Crystal  Symmetry  System  Theory  Remark  Result
asymmetric 27.8° grain boundary (2 -8 7)/(-10 4 1) (Σ13) in fluorite PtAl2  -  -  PBEsol + SOC + Landauer transport  the same calculation in r2SCAN missed its lab check on pure metals' clean boundaries; may depend on the cell's size; may not be converged  specific resistance 1.02 fΩ m²; mean reflection coefficient for electrons arriving from the (2 -8 7) grain 46.8 %; mean reflection coefficient for electrons arriving from the (-10 4 1) grain 47.4 %; specific Landauer conductance (per unit area) 0.4602 ×10¹⁵ S/m²
oxygen interstitial (O_i) in amorphous InGaZnO₄  -  at a site where it rests at charge 0 as a peroxide ion, with O bonded to Ga at 1.96 Å, Zn at 2.07 Å, In at 2.38 Å, and O bonded to Ga at 2.05 Å, Ga at 2.12 Å, In at 2.38 Å, Fermi level at the conduction band minimum, against ½O2  HISS  a learned potential made the glass; not checked against measurements, and a related check on crystals missed; a single hole may be bound too weakly; one site in one model; includes a lasting rearrangement of the glass  energy of formation for charge state -1 -0.29 eV
Cl atom elimination from TiHCl₃ upon gas-phase electron capture to leave the TiHCl₂⁻ anion  -  -  r2SCAN-D4//ωB97X-D3(BJ)  not checked against measurements  thermochemical threshold at 0 K 2.76 eV
LaGa2  P6/mmm  r2SCAN structure  HSE06 + Boltzmann transport with a constant mean free path  the same calculation in r2SCAN missed its lab check; the lattice has imaginary phonons at 295 K in one or more functionals; a component's sign depends on the scattering that is assumed  low-field ordinary Hall constant at 295 K for a field applied along the a direction (positive if hole-like) 0.454 ×10⁻¹⁰ m³/C; low-field ordinary Hall coefficient R_H at 295 K for B ∥ c -0.454 ×10⁻¹⁰ m³/C; ordinary Hall coefficient R_0 in the weak-field limit at 295 K, averaged over directions (negative for electron-like carriers) 0.152 ×10⁻¹⁰ m³/C